| crystal | space group | system | method | result |
|---|---|---|---|---|
| SnMoSe4 | - | sheet, +0.8% uniaxial strain in its plane, at right angles to a shortest lattice vector | PET-OMat-S (machine-learned potential) | energy relative to the unstrained cell 0.392 meV/atom; uniaxial stress, positive in tension 0.412 N/m |
| orthorhombic SSeSn₂ | Pmm2 | -1% [010] uniaxial strain | DFT (PBEsol) | energy relative to the unstrained cell 1.189 meV/atom; uniaxial stress, positive in tension -1.496 GPa |
| 8H-silicon carbide | P6₃mc | ε_biax = +1.6% in the (101̄0) plane, all other strains zero | PET-OMAD-S (machine-learned potential) | energy relative to the unstrained cell 8.737 meV/atom; mean in-plane stress, positive in tension 8.227 GPa |
| rhombohedral BiO₆Pb₂Ta | R3̄ | +2% strain along [112̄0], no Poisson relaxation | DFT (PBE) | energy relative to the unstrained cell 2.721 meV/atom; uniaxial stress, positive in tension 3.115 GPa |
| BiSbSe₃ | - | two-dimensional crystal, +2.4% in-plane biaxial strain | DFT (PBEsol) | energy relative to the unstrained cell 8.629 meV/atom; mean in-plane stress, positive in tension 1.968 N/m |
| Cd4SeTe3 | Cm | -2.4% biaxial strain in the (100) plane | PET-OMat-S (machine-learned potential) | energy relative to the unstrained cell 8.715 meV/atom; mean in-plane stress, positive in tension -1.705 GPa |
| W2Mo2Se3Te5 | P3m1 | +1.6% biaxial strain in the (0001) plane, other dimensions held | rev-vdW-DF2 | energy relative to the unstrained cell 6.287 meV/atom; mean in-plane stress, positive in tension 2.691 GPa |
| monoclinic AlGaNP | Pm | +0.75% shear deformation between [001] and [100] | PET-OMat-S (machine-learned potential) | energy relative to the unstrained cell 0.160 meV/atom; shear stress 0.394 GPa |
| orthorhombic AsPSnZn | I2₁2₁2₁ | -3% (001) biaxial strain | DFT (PBE) | energy relative to the unstrained cell 13.88 meV/atom; mean in-plane stress, positive in tension -3.064 GPa |
| orthorhombic Co₅Fe₃ | Amm2 | -2.4% (001) biaxial strain | SevenNet-l3i5 (machine-learned potential) | energy relative to the unstrained cell 12.56 meV/atom; mean in-plane stress, positive in tension -7.724 GPa |
| rhombohedral sodium metaphosphate (NaPO₃) | R3̄c | -1.5% (0001) biaxial strain | DFT (r2SCAN) | energy relative to the unstrained cell 2.059 meV/atom; mean in-plane stress, positive in tension -1.438 GPa |
| LiZnPS4 | I-4 | -4.5% biaxial strain in the (001) plane, other dimensions held | DFT-LDA | energy relative to the unstrained cell 21.72 meV/atom; mean in-plane stress, positive in tension -4.314 GPa |
| pyrite-type magnesium ditelluride | - | -1.5% (111) biaxial strain | DFT (PBE) | energy relative to the unstrained cell 3.329 meV/atom; mean in-plane stress, positive in tension -1.215 GPa |
| tetragonal lithium indium oxide | - | +1.2% (100) biaxial strain | PET-OMat-S (machine-learned potential) | energy relative to the unstrained cell 1.284 meV/atom; mean in-plane stress, positive in tension 1.453 GPa |
| thiospinel CuIr2S4 | Fd-3m | -4.5% biaxial strain in the (001) plane | DFT (PBE) | energy relative to the unstrained cell 41.70 meV/atom; mean in-plane stress, positive in tension -8.730 GPa |
| Sn5Ge3Si4 | P3m1 | -1.5% uniaxial strain along [1-100] | PET-OMat-S (machine-learned potential) | energy relative to the unstrained cell 1.563 meV/atom; uniaxial stress, positive in tension -1.192 GPa |